DFT results

| Formula | Space group | Theory | Remark | Mean spins with what they induce (Fe) [μB] |
|---|---|---|---|---|
| Cs2FeO4 | Pnma | r2SCAN+U | Some of its fitted couplings may be false, so none of these values can be relied on | 2 |